1. monoclinic YK2BiSeS3 [Pm, monoclinic], in the YTl2BiSeS3 lattice: r2SCAN lowest zone-centre optic mode frequency (negative when imaginary) 45.97 cm^-1, orientationally averaged electronic relative permittivity ε_r,∞ 5.596, orientationally averaged refractive index in the long-wavelength limit 2.365
2. Si [Ia-3], +1.5% uniaxial strain along [001]: r2SCAN lowest zone-centre optic mode frequency (negative when imaginary) 174.8 cm^-1
3. tetragonal Hf3Cu2 [I4/mmm, tetragonal], pressure: 4 GPa: MACE-MPA-0 (machine-learned potential) lowest zone-centre optic mode frequency (negative when imaginary) 77.23 cm^-1
4. rhombohedral MoAu3 [R-3m, rhombohedral]: PBEsol lowest zone-centre optic mode frequency (negative when imaginary) 42.15 cm^-1
5. CaMgIn2 [Fm-3m]: optPBE-vdW lowest zone-centre optic mode frequency (negative when imaginary) 79.86 cm^-1
6. rhombohedral La2PdTe [R-3m, rhombohedral]: HSE03 lowest zone-centre optic mode frequency (negative when imaginary) 63.25 cm^-1
7. hexagonal Ti2GeN [P6_3/mmc, hexagonal]: PBEsol lowest zone-centre optic mode frequency (negative when imaginary) 97.84 cm^-1
8. monoclinic LuAsS2 [Cm, monoclinic]: PBEsol lowest zone-centre optic mode frequency (negative when imaginary) 54.75 cm^-1
9. hexagonal NiCu2Sn2 [P-6m2, hexagonal]: PET-OMat-S (machine-learned potential) lowest zone-centre optic mode frequency (negative when imaginary) 87.48 cm^-1
10. HgZn8 [I4/mmm]: HSE06 lowest zone-centre optic mode frequency (negative when imaginary) 49.05 cm^-1
11. cubic CaHfF6 [Fm-3m, cubic]: r2SCAN lowest zone-centre optic mode frequency (negative when imaginary) 18.42 cm^-1, orientationally averaged electronic relative permittivity ε_r,∞ 1.875, orientationally averaged refractive index in the long-wavelength limit 1.369, n_e − n_o 0.000
12. tetragonal MoRu2Al [P4/mmm, tetragonal]: PBEsol lowest zone-centre optic mode frequency (negative when imaginary) 176.3 cm^-1